Computed values

* tetragonal Y₃ScAl₄ intermetallic (No. 123), (1 0 0) surface plane, top layer 4 Al, then Y₃Sc and, on the other side, top layer Y₃Sc, then 4 Al: r2SCAN meta-GGA averaged surface energy E_surf 1.49 J m-2, directionally averaged mean tensile surface stress f 1.1 N/m
* tetragonal Ba₂S (barium sulfide) (No. 129): r2SCAN+rVV10 lattice strain on going from bulk to free-standing monolayer -0.5 %, layer-to-layer distance in the crystal 12.71 Å, closest interlayer contact distance 4.56 Å
* rhombohedral HI₂Y (No. 160): HSE06 hybrid DFT calculated monolayer band gap 4.16 eV
* monoclinic AgPtCl₆ (silver platinum chloride) (No. 15): r2SCAN+rVV10 E_exf 13.6 meV/Å², E_exfol/atom 58 meV per atom, monolayer ionization potential 7.31 eV, monolayer electron affinity 6.90 eV
* trigonal Mg₃Nb₆O₁₁ (magnesium niobium oxide) (No. 164), (101̄0) surface plane, top layer half a plane of O, then MgO, from the bulk band edges: r2SCAN meta-GGA E_vac − E_CBM 3.5 eV
* orthorhombic ZnBeS₂ (zinc beryllium sulfide) (No. 33), (1 0 0) surface plane, top layer ZnBeS₂, then ZnBeS₂, from the bulk band edges: HSE06 hybrid DFT E_vac − E_CBM 2.2 eV
* monoclinic InAl₃N₄ (indium aluminum nitride) (No. 8), point defect In_{Al}, Wyckoff position 2a at (0.75, 0, 0.09), chemical potentials set by the host's decomposition phases: r2SCAN with HSE06 band edges formation energy with the Fermi level at midgap -0.01 eV
* hexagonal BBaF₂InO₃ (No. 176), point defect v_{B}⁰, in the boron-rich limit: r2SCAN meta-GGA unrelaxed formation energy E_f 11.09 eV, net moment change 1 μB
* orthorhombic LiN₃Si₂ (No. 36), point defect Fe_{Li}: HSE06 hybrid DFT (+2/+1) double donor level above the valence band 0.64 eV, (+2/+1) double donor level below the conduction band 5.87 eV, (+1/0) donor level above the valence band 3.71 eV, (+1/0) donor level below the conduction band 2.80 eV, (0/−1) acceptor level above the valence band 5.39 eV, (0/−1) acceptor level below the conduction band 1.11 eV
* rhombohedral C3S (No. 160), point defect La_{Ca}, 9b (0.17 0.83 0.78), allowed μi giving the lowest defect E_form: r2SCAN with HSE06 band edges (remark: further charges may be stable; The perfect crystal gains by a distortion that a defect or a carrier set off in another calculation, so it is probably unstable at 0 K, and these numbers are for the undistorted form) defect formation energy at the valence band maximum (q = +1) -3.01 eV, defect formation energy at the valence band maximum (q = -1) 6.46 eV
* rhombohedral Na₄CdU₃N₈ (sodium cadmium uranium nitride) (No. 166), point defect Eu_{Na}, site at 0 0 0, multiplicity 3, Wyckoff letter a: HSE06 hybrid DFT (remark: further charges may be stable) (+2/0) transition level above the valence band 1.22 eV, (+2/0) transition level below the conduction band 1.06 eV
* monoclinic Br₆Ge₂Pb (No. 12): r2SCAN+rVV10 monolayer ionization potential 6.82 eV, monolayer electron affinity 4.12 eV, monolayer thickness t (top to bottom atomic plane) 3.45 Å, layer-to-layer distance in the crystal 6.38 Å, closest interlayer contact distance 3.70 Å
* wurtzite gallium(III) nitride (No. 186), Ca_{Ga}–F_{N} pair: r2SCAN meta-GGA binding energy of the complex for (Ca_{Ga}-F_{N})⁺¹ formed from Ca_{Ga}⁻¹ + F_{N}⁺² (isolated defects minus complex) 1.91 eV, binding energy of the complex for (Ca_{Ga}-F_{N})⁻¹ formed from Ca_{Ga}⁻¹ + F_{N}⁰ (isolated defects minus complex) 1.06 eV
* tetragonal AgZnVO₄ (silver zinc vanadium oxide) (No. 82), point defect Hᵢ: r2SCAN with HSE06 band edges emission FWHM at 300 K for hole capture in charge state 0 0.61 eV
* sillimanite (Al$_2$SiO$_5$), substitutional Sm impurity at the Al site, site 4c at 0.15 0.25 0.36: r2SCAN with HSE06 band edges (remark: 4f levels left out) (+1/0) donor level above the valence band 1.49 eV, (+1/0) donor level below the conduction band 5.59 eV, (0/−2) transition level above the valence band 6.84 eV, (0/−2) transition level below the conduction band 0.23 eV
* wolframite-type MgMoO4 (P2/c), Li on Mg's site: r2SCAN with HSE06 band edges 0–0 transition energy for electron capture starting from charge state 0 2.98 eV, Franck–Condon relaxation energy on electron trapping by the 0 charge state 1.21 eV, average phonon energy for electron capture in charge state 0 56 meV, lower-bound Huang-Rhys factor for capture of an electron by the defect with charge 0 21.6, classical electron capture barrier for charge state 0 0.64 eV, PL peak position for radiative electron capture by the 0 charge state 1.77 eV
* monoclinic Na₂Cu₄S₃ (sodium copper sulfide) (No. 12), point defect v_{Cu}, 4i site at (0.48, 0, 0.62): r2SCAN with HSE06 band edges (0/−1) acceptor level above the valence band 0.03 eV, (0/−1) acceptor level below the conduction band 0.74 eV
* GdNi₀.₂₅Fe₀.₇₅O₃ (No. 62), disordered solid solution: HSE06 hybrid DFT calculated band gap 1.4 eV
* monoclinic MnIr₂ intermetallic (No. 8), (0 0 1) surface plane, top layer Mn, then Ir: r2SCAN meta-GGA WF 4.7 eV
* strontium titanium oxide (SrTiO₃), O diffusion via vacancies, tetragonal, doubly positive: CCSD(T) embedded in RPA+ (remark: not checked against measurements) energy barrier of the shortest elementary jump (2.77 Å) 0.51 eV
* monoclinic LiPbVO₄ (lithium lead vanadium oxide) (No. 11): HSE06 hybrid DFT calculated monolayer band gap 4.83 eV
* C14H11LiO4 (P-1), H vacancy, site 2i at 0.03 0.44 0.92, in equilibrium with the phases into which the crystal would decompose: r2SCAN+rVV10 with HSE06 band edges formation energy with the Fermi level at midgap 2.36 eV
* KMgP3O9 (P-6c2), Li on Mg's site: r2SCAN with HSE06 band edges (remark: further charges may be stable) (0/−1) acceptor level above the valence band 1.86 eV, (0/−1) acceptor level below the conduction band 5.15 eV
* trigonal BiSiTe₃ (No. 162), point defect v_{Si}: r2SCAN+rVV10 with HSE06 band edges (remark: further charges may be stable) no. of unpaired e⁻ (charge +2) 0.00, no. of unpaired e⁻ (charge 0) 0.00, no. of unpaired e⁻ (charge -2) 0.00, no. of unpaired e⁻ (charge -3) 1, no. of unpaired e⁻ (charge -4) 0.00